DFT results

crystal & space group & case & theory & result & experiment \\
\hline
monoclinic RhPbS & #14 & - & DFT (r2SCAN) & volumetric mass density 9.493 g/cm³; mean nearest-neighbor separation 2.471 Å; a 6.403 Å; unit-cell parameter b 6.307 Å; lattice parameter c 6.430 Å; angle β between the conventional lattice vectors a and c 112.8 ° & - \\
cubic scandium fluoride & - & -3% uniaxial strain along [110] & DFT (PBEsol) & volumetric mass density 2.612 g/cm³; mean nearest-neighbor separation 2.009 Å; minimum first-shell coordination distance d_min of Sc 2.007 Å; largest Sc–ligand distance in the first coordination shell 2.014 Å; average strain perpendicular to the loading direction 1.171 % & unstrained ScF3 (Pm-3m): density = 2.5 g/cm³ \\
Ti2PdRh5 & I4/mmm & - & DFT (r2SCAN) & volumetric mass density 10.55 g/cm³; mean nearest-neighbor separation 2.706 Å; a 5.449 Å; lattice parameter c 7.603 Å; average distance from the Pd site to its 12 nearest neighbors 2.712 Å & - \\
Sc4Tl4Te7Se & R3m & - & DFT (PBEsol) & volumetric mass density 6.913 g/cm³; mean nearest-neighbor separation 2.967 Å; a 8.229 Å; lattice parameter c 24.20 Å; average distance from the Tl site to its 6 nearest neighbors 3.373 Å & - \\
rhombohedral CuCo₂IO₆ & #146 & - & DFT (r2SCAN) & volumetric mass density 6.214 g/cm³; mean nearest-neighbor separation 1.947 Å; a 5.257 Å; lattice parameter c 13.54 Å; average distance from the Co site to its 6 nearest neighbors 2.011 Å & - \\
trigonal Ga₆N₃PAs₂ & #156 & - & DFT (r2SCAN) & volumetric mass density 5.435 g/cm³; mean nearest-neighbor separation 2.099 Å; a 3.568 Å; lattice parameter c 35.53 Å & - \\
tetragonal VMo₂ & #139 & - & DFT (r2SCAN) & volumetric mass density 9.068 g/cm³; mean nearest-neighbor separation 2.674 Å; a 3.096 Å; lattice parameter c 9.282 Å; average distance from the Mo site to its 14 nearest neighbors 2.859 Å & - \\
Mg2PdGaO6 & R3 & - & DFT (r2SCAN) & volumetric mass density 5.257 g/cm³; mean nearest-neighbor separation 1.964 Å; a 5.094 Å; lattice parameter c 13.53 Å; average distance from the Pd site to its 6 nearest neighbors 1.990 Å & - \\
tetragonal ZrNbMn₂ & #123 & - & DFT (PBEsol) & volumetric mass density 8.327 g/cm³; mean nearest-neighbor separation 2.647 Å; a 3.078 Å; lattice parameter c 6.190 Å; average distance from the Zr site to its 8 nearest neighbors 2.720 Å & - \\
Ag2TeCl6 & R3 & R3 order with 33% unlike pairs & r2SCAN+D3(BJ) & volumetric mass density 3.961 g/cm³; mean nearest-neighbor separation 2.520 Å; a 6.631 Å; lattice parameter c 36.73 Å & - \\
tetragonal ordered Hg₀.₂Cd₀.₈Se & #82 & - & DFT (PBEsol) & volumetric mass density 6.113 g/cm³; mean nearest-neighbor separation 2.639 Å; a 9.647 Å; lattice parameter c 6.101 Å; average distance from the Hg site to its 4 nearest neighbors 2.659 Å & - \\
tetragonal MgHg₂Pb₂Se₅ & #119 & - & hybrid DFT (HSE06) & volumetric mass density 6.293 g/cm³; mean nearest-neighbor separation 2.739 Å; a 4.459 Å; lattice parameter c 32.77 Å; average distance from the Pb site to its 4 nearest neighbors 2.942 Å & - \\
ZrHfN2 & P3m1 & - & DFT (r2SCAN) & volumetric mass density 10.49 g/cm³; mean nearest-neighbor separation 2.254 Å; a 3.216 Å; lattice parameter c 15.79 Å; average distance from the Hf site to its 6 nearest neighbors 2.248 Å & - \\
monoclinic Mg₃Pb₃Cu₄In₄ & #8 & Cm order with 38% unlike pairs & DFT (PBEsol) & volumetric mass density 7.995 g/cm³; mean nearest-neighbor separation 2.840 Å; a 6.452 Å; unit-cell parameter b 6.266 Å; lattice parameter c 14.60 Å; angle β between the conventional lattice vectors a and c 97.59 ° & - \\
Rh2ZnPtBi8 & I4/mmm & - & DFT (PBEsol) & volumetric mass density 11.63 g/cm³; mean nearest-neighbor separation 2.894 Å; a 6.734 Å; lattice parameter c 13.47 Å; average distance from the Pt site to its 8 nearest neighbors 2.924 Å & - \\
Sn3Cd3STe5 & Cm & - & DFT (PBEsol) & volumetric mass density 6.806 g/cm³; mean nearest-neighbor separation 2.894 Å; a 22.07 Å; unit-cell parameter b 4.281 Å; lattice parameter c 7.397 Å; angle β between the conventional lattice vectors a and c 107.8 ° & - \\